First-principles data

strontium nickel zirconium sulfide (SrNiZrS3) (Cmcm) by r2SCAN meta-GGA => real part of the dielectric constant at a wavelength of 633 nm 7.8, imaginary part of the dielectric constant at a wavelength of 633 nm 11
Nb-Mo-Rh compound NbMoRh6 (P-6m2) by r2SCAN meta-GGA (remark: metallic, and in good metals electrons carry most of the heat) => B/G ratio 1.99, P-wave velocity VP 6.36 km s⁻¹, shear wave velocity 3.49 km s⁻¹, average sound velocity 3.89 km s⁻¹, Debye temperature θD 478 K, κL,min 1.3 W/m·K